* gaseous CoCl2(OH2), name: aquadichlorocobalt: binary-encounter-Bethe (BEB) theory on Hartree-Fock orbitals with an ωB97M-V threshold (remark: not checked against measurements) Maxwellian EII rate coefficient at kT_e = 2 eV 2.1e-16 m³/s, Maxwellian EII rate coefficient at kT_e = 3 eV 2e-15 m³/s, Maxwellian EII rate coefficient at kT_e = 5 eV 1.4e-14 m³/s
* the reaction SiH2I2* → SiHI2* + H* on Si-terminated C54-TiSi2(111) precovered with 10.3 CH3 per nm², 1.36 nm² cell: rev-vdW-DF2 (remark: the layer has a lower arrangement that the search missed; the surface itself rearranges; counts from the reactant's rearranged layer; may include a further rebuilding of the surface; the barrier may be too low, as DFT didn't follow the whole path) length of the breaking Si-H bond in the transition state 2.43 Å, absolute value of the transition-state imaginary frequency, frozen slab 12 1/cm, net adsorbate charge at the transition state from Bader analysis -0.91 e, zero-point energy contribution to the forward activation barrier -0.08 eV
* product complex of the gas-phase protolysis Ti(N(CH3)2)4 + (CH3)3CNH2 → Ti((CH3)3CNH)(N(CH3)2)3 + HN(CH3)2, spin-zero state: ωB97X-D3(BJ) r_Ti–N (bond cleaved in the reaction) 2.51 Å, Mayer bond order (MBO) of the Ti–N bond cleaved during the reaction 0.23, r_H–N (bond cleaved in the reaction) 3.03 Å, Mayer bond order (MBO) of the H–N bond cleaved during the reaction 0.00, r(Ti–N) for the bond made in the reaction 1.92 Å, Mayer bond order of the Ti–N bond formed in the reaction 0.98
* the reaction Rh(CH2CHCHCH2)(Cp)* → Rh(Cp)* + CH2CHCHCH2* on Rh(111) precovered with 12.7 H per nm², 1.57 nm² cell: harmonic transition-state theory on optB88-vdW//rev-vdW-DF2 (remark: the same calculation in rev-vdW-DF2 missed its lab check on clean surfaces' barriers; an adsorbate's ring lies on the surface, and has nearly left its metal; an adsorbed state may be short-lived; no saddle was found on the path; may be too fast, as any rise to the separated fragments isn't counted) log10(k1/s⁻¹), forward step, T = 200 °C 0.8, log10(k1/s⁻¹), forward step, T = 300 °C 3.6, log10(k1/s⁻¹), forward step, T = 400 °C 5.6
* clean TiN(100) surface, one impact of a neutral 5 eV F atom, polar angle 0°, impact parameter 1.08 Å relative to the outermost N and 1.12 Å relative to Ti 0.2 Å below the top, 0 K, depth referenced to the highest host atom (negative above): r²SCAN molecular dynamics (remark: one trajectory, not a mean) projectile depth after 50.8 fs -1.52 Å, projectile depth after 62 fs -1.85 Å, projectile depth after 86.3 fs -2.21 Å, projectile depth after 122.5 fs -1.77 Å, projectile depth after 228.9 fs -1.57 Å, projectile depth after 304.7 fs -1.88 Å
* Ni(PF₃)₄* → Ni(PF₃)₃* + PF₃* step on a mixed Ni/Si-terminated NiSi(111) slab carrying 3.9 co-adsorbed CH₃ per nm², 1.54 nm² of surface per periodic cell: harmonic transition-state theory on RPBE//rev-vdW-DF2 (remark: the barrier may be too high, as the path starts above the reactants' lowest state; may be too fast, as any rise to the separated fragments isn't counted; the reactant is unbound in this method, so this means little) log10(k1/s⁻¹), forward step, T = 200 °C -15.3, log10(k1/s⁻¹), forward step, T = 300 °C -10.6, log10(k1/s⁻¹), forward step, T = 400 °C -7.3
* Pbca Hf₀.₅Zr₀.₅O₂ doped with 3.12% Si on the cation sublattice plus 3.12% uncompensated vacancies on the O sublattice, zero external stress, random alloy modelled by one Zr₁₆Hf₁₅SiO₆₂ SQS: r²SCAN+rVV10 (remark: an electronic state is unsure) volume/cation 33.07 Å³
* fluorinated (111) surface of bixbyite In₂O₃ bearing 3.4 bridging fluorine atoms per square nanometer, etch step *InF2 + *O + HF(g) + H2O(g) → *InF2-F + *O-H + H2O(g) (HF splitting its H-F bond over InF2 and O, with H2O as the proton's relay), computational cell spanning 1.78 nm² in the surface plane: rev-vdW-DF2//r²SCAN+rVV10 (remark: not checked against measurements) co-adsorption energy of the two reactant molecules (negative if bound) -1.45 eV, ΔE_rxn with reactants and products at infinite separation -0.85 eV, ΔE_rxn from isolated reactants to adsorbed products (before desorption) -1.43 eV, desorption energy E_des of the volatile product 0.58 eV
* C1 Si1 in #216, interstitial He at the core of the 90° Shockley partial dislocation with C core atoms, Burgers vector 1/6⟨112⟩, line along ⟨110⟩, glide plane (111), core structure: glide set, with the double-period reconstruction, one defect per 12.3 Å of line: r2SCAN (remark: this method missed its lab check in Si) Eb to the dislocation (q = 0, Eb > 0 attractive) 1.19 eV
* SiO2 on Si0.75Ge0.25(001) strained to Si, O atom (bonded to 2 Si at 1.59 to 1.70 Å with an angle of 163°; 2.4 Å from the defect's centre; 0.4 Å into the Si0.75Ge0.25 from the interface) at a Ge vacancy (charge -1; spin moment 1 μB; 2.1 Å into the Si0.75Ge0.25 from the interface) in a stack: PBEsol ΔSCF on HSE06 geometries (remark: atoms' shifts narrowly missed their lab check; one small model of the interface; the alloy is an ordered stand-in; the mean of any spin-split line) ΔBE (O 1s, same atom, with defect minus without) -1.07 eV
* Al1 N1, Ca-Zn pair (Ca_Al–Zn_Al), charge +1, spin 3/2, about Cs symmetry, nucleus: N with 2 Al at 1.86 Å, 1 Zn at 2.07 Å and 1 Ca at 2.19 Å, 3.74 Å from the atom with the most spin: HSE06 (remark: a state with opposed spins is lower; the ground state is unsure) ¹⁴N isotropic hyperfine coupling constant 6.52 MHz, dipolar hyperfine coupling T of ¹⁴N (A∥ = A_iso + 2T) 10.7 MHz, quadrupolar coupling constant CQ for nitrogen-14 5.53 MHz, electric field gradient asymmetry parameter 0.11, Voronoi spin population of the atom 0.698 electrons, local s-channel spin population (PAW-sphere projection) 0.016 electrons
* amorphous indium gallium oxide with an atomic In:Ga ratio of 3:1, O atom (bonded to 4 In at 2.17 to 2.31 Å), pristine, quenched model 6: r²SCAN with semicore states (remark: such values missed their lab check; a learned potential made the glass) electric quadrupole coupling constant C_Q of the O-17 nucleus -1.73 MHz